Crystal, Case, Theory, Remark, Result
interstitial H in amorphous In-Ga-O with an In/Ga atomic ratio of 1/2, "sample #1, 180 atoms", HSE06 + transition-state theory with r2SCAN prefactors, "a learned potential made the glass; the activation energy is too high, to judge by measurements", "log10 of the defect's diffusivity in cm²/s (at 100 °C, Fermi level at the conduction band minimum, with trapping at charge -1) -19.1; log10 of the defect's diffusivity in cm²/s (at 200 °C, Fermi level at the conduction band minimum, with trapping at charge -1) -15.5; log10 of the defect's diffusivity in cm²/s (at 300 °C, Fermi level at the conduction band minimum, with trapping at charge -1) -13.1; log10 of the defect's diffusivity in cm²/s (at 400 °C, Fermi level at the conduction band minimum, with trapping at charge -1) -11.4"
interstitial hydrogen in amorphous indium gallium zinc oxide (In:Ga:Zn = 1:4:1), "sample #6, 174 atoms", HISS + transition-state theory with r2SCAN prefactors, "a learned potential made the glass; the activation energy is too high, to judge by measurements", "log10 of the defect's diffusivity in cm²/s (at 100 °C, Fermi level at the conduction band minimum, with trapping at charge -1) -26.8; log10 of the defect's diffusivity in cm²/s (at 200 °C, Fermi level at the conduction band minimum, with trapping at charge -1) -21.4; log10 of the defect's diffusivity in cm²/s (at 300 °C, Fermi level at the conduction band minimum, with trapping at charge -1) -17.9; log10 of the defect's diffusivity in cm²/s (at 400 °C, Fermi level at the conduction band minimum, with trapping at charge -1) -15.3"
interstitial hydrogen in amorphous indium gallium zinc oxide (In:Ga:Zn = 5:1:3), sample-averaged value, DD-PBE0 + transition-state theory with r2SCAN prefactors, "a learned potential made the glass; the activation energy is too high, to judge by measurements", "log10 of the defect's diffusivity in cm²/s (at 100 °C, Fermi level at the conduction band minimum, with trapping at charge -1) -19.1; log10 of the defect's diffusivity in cm²/s (at 200 °C, Fermi level at the conduction band minimum, with trapping at charge -1) -15.4; log10 of the defect's diffusivity in cm²/s (at 300 °C, Fermi level at the conduction band minimum, with trapping at charge -1) -12.9"
interstitial H in amorphous In-Ti-O with an In/Ti atomic ratio of 5/1, "sample #3, 155 atoms", HSE06 + transition-state theory with r2SCAN prefactors, "a learned potential made the glass; the activation energy is too high, to judge by measurements on In-Ga-Zn oxides", "log10 of the defect's diffusivity in cm²/s (charge +1, at 100 °C) -19.2; log10 of the defect's diffusivity in cm²/s (charge +1, at 200 °C) -15.5; log10 of the defect's diffusivity in cm²/s (charge +1, at 300 °C) -13.1; log10 of the defect's diffusivity in cm²/s (charge +1, at 400 °C) -11.5"
interstitial hydrogen in amorphous indium silicon zinc oxide (In:Si:Zn = 3:1:2), "sample #5, 145 atoms", HISS + transition-state theory with r2SCAN prefactors, "a learned potential made the glass; the activation energy is too high, to judge by measurements on In-Ga-Zn oxides", "log10 of the defect's diffusivity in cm²/s (charge +1, at 100 °C) -17.7; log10 of the defect's diffusivity in cm²/s (charge +1, at 200 °C) -14.2; log10 of the defect's diffusivity in cm²/s (charge +1, at 300 °C) -11.9; log10 of the defect's diffusivity in cm²/s (charge +1, at 400 °C) -10.3"
interstitial hydrogen in amorphous indium tin zinc oxide (In:Sn:Zn = 4:1:1), "sample #4, 150 atoms", DD-PBE0 + transition-state theory with r2SCAN prefactors, "a learned potential made the glass; the activation energy is too high, to judge by measurements on In-Ga-Zn oxides", "log10 of the defect's diffusivity in cm²/s (charge +1, at 100 °C) -17.2; log10 of the defect's diffusivity in cm²/s (charge +1, at 200 °C) -13.8; log10 of the defect's diffusivity in cm²/s (charge +1, at 300 °C) -11.6; log10 of the defect's diffusivity in cm²/s (charge +1, at 400 °C) -10.1"
interstitial H in amorphous In-Sn-O with an In/Sn atomic ratio of 9/1, sample-averaged value, r2SCAN + transition-state theory, "a learned potential made the glass; the activation energy is too high, to judge by measurements on In-Ga-Zn oxides", "log10 of the defect's diffusivity in cm²/s (at 100 °C, Fermi level at the conduction band minimum, with trapping at charge -1) -17.8; log10 of the defect's diffusivity in cm²/s (at 200 °C, Fermi level at the conduction band minimum, with trapping at charge -1) -14.5; log10 of the defect's diffusivity in cm²/s (at 300 °C, Fermi level at the conduction band minimum, with trapping at charge -1) -12.3; log10 of the defect's diffusivity in cm²/s (at 400 °C, Fermi level at the conduction band minimum, with trapping at charge -1) -10.8"
"interstitial H in loosely packed, low-density amorphous InGaZnO4 (5.53 g/cm³)", "sample #3, 168 atoms", HISS + transition-state theory with r2SCAN prefactors, "a learned potential made the glass; the activation energy is too high, to judge by measurements", "log10 of the defect's diffusivity in cm²/s (charge +1, at 100 °C) -20.4; log10 of the defect's diffusivity in cm²/s (charge +1, at 200 °C) -16.6; log10 of the defect's diffusivity in cm²/s (charge +1, at 300 °C) -14.2; log10 of the defect's diffusivity in cm²/s (charge +1, at 400 °C) -12.5"
interstitial H in amorphous Sn-Zn-O with an Sn/Zn atomic ratio of 1/1, "sample #1, 155 atoms", HSE06 (relaxed in HSE06) + transition-state theory with r2SCAN prefactors, "a learned potential made the glass; the activation energy is too high, to judge by measurements on In-Ga-Zn oxides", "log10 of the defect's diffusivity in cm²/s (charge +1, at 100 °C) -19.7; log10 of the defect's diffusivity in cm²/s (charge +1, at 200 °C) -15.7; log10 of the defect's diffusivity in cm²/s (charge +1, at 300 °C) -13.1; log10 of the defect's diffusivity in cm²/s (charge +1, at 400 °C) -11.2"
interstitial hydrogen in amorphous indium gallium zinc oxide (In:Ga:Zn = 1:3:2), "sample #3, 168 atoms", HSE06 (relaxed in HSE06) + transition-state theory with r2SCAN prefactors, "a learned potential made the glass; the activation energy is too high, to judge by measurements", "log10 of the defect's diffusivity in cm²/s (at 100 °C, Fermi level at the conduction band minimum, with trapping at charge -1) -23.2"
interstitial H in amorphous Sn-Zn-O with an Sn/Zn atomic ratio of 1/2, "sample #3, 154 atoms", HSE06 + transition-state theory with r2SCAN prefactors, "a learned potential made the glass; the activation energy is too high, to judge by measurements on In-Ga-Zn oxides", "log10 of the defect's diffusivity in cm²/s (charge +1, at 100 °C) -17.3; log10 of the defect's diffusivity in cm²/s (charge +1, at 200 °C) -13.9; log10 of the defect's diffusivity in cm²/s (charge +1, at 300 °C) -11.7; log10 of the defect's diffusivity in cm²/s (charge +1, at 400 °C) -10.2"
interstitial hydrogen in amorphous indium gallium zinc oxide (In:Ga:Zn = 4:1:1), sample-averaged value, HSE06 + transition-state theory with r2SCAN prefactors, "a learned potential made the glass; the activation energy is too high, to judge by measurements", "log10 of the defect's diffusivity in cm²/s (at 100 °C, Fermi level at the conduction band minimum, with trapping at charge -1) -18.8; log10 of the defect's diffusivity in cm²/s (at 200 °C, Fermi level at the conduction band minimum, with trapping at charge -1) -15.1; log10 of the defect's diffusivity in cm²/s (at 300 °C, Fermi level at the conduction band minimum, with trapping at charge -1) -12.7"